Calculated properties

[r2SCAN with semicore states] amorphous InGaZnO4 of low density (4.75 g/cm³), O atom (bonded to 2 In, 1 Ga and 1 Zn at 1.86 to 2.56 Å), defect-free, quenched sample 3 (remark: such values missed their lab check; a learned potential made the glass; the sign means little, as η is near 1): ¹⁷O C_Q = -3.06 MHz